Computed values

second intermediate in the aqueous cleavage of the Si-N bond of Si(NH2)3-NHSiH3 (a cluster model of silicon nitride) by OH⁻ with N(CH3)4⁺, 3 further explicit waters, etchant at 1 mol/L, its parts already together, associative path; at this point: adduct
functional: ωB97M-V/SMD//B3LYP-D4
Si-N Wiberg bond order (bond to the leaving group): 0.70
intrinsic atomic orbital charge on the central Si: 1.71 e
intrinsic atomic orbital charge on the leaving N: -1.18 e
Si-O Wiberg bond order (new bond): 0.56

isolated Mo adatom on W(211)
functional: transition-state theory on PBEsol
remark: the same calculation in r2SCAN+rVV10 missed its lab check on barriers
rate per path of hopping in the second easiest direction (25 °C): 1e-36 s⁻¹
rate per path of hopping in the second easiest direction (100 °C): 5.2e-27 s⁻¹
rate per path of hopping in the second easiest direction (250 °C): 6.2e-16 s⁻¹
rate per path of hopping in the second easiest direction (400 °C): 8.5e-10 s⁻¹

Ru(0001) (clean surface), C atom (bonded to 3 H and F) of intact adsorbed CH3F, coverage = 0.99/nm2
functional: RPBE ΔSCF on r2SCAN+rVV10 geometries
remark: not checked against measurements
core-level C 1s binding-energy shift (relative to C bonded to 3 H and F in gaseous CH3F, after adding the adsorbate-free surface's work function): -2.00 eV

reaction MoO2Br2(g) + 2/3 NH3(g) → Mo(s) + 1/3 N2(g) + O2(g) + 2 HBr(g)
functional: r2SCAN+rVV10//rev-vdW-DF2
remark: this method missed its lab check, putting depositions too far uphill
electronic reaction energy: 6.09 eV
reaction free energy with each gas at 1 bar (200 °C): 4.84 eV
reaction free energy with each gas at 1 bar (300 °C): 4.63 eV
reaction free energy with each gas at 1 bar (400 °C): 4.42 eV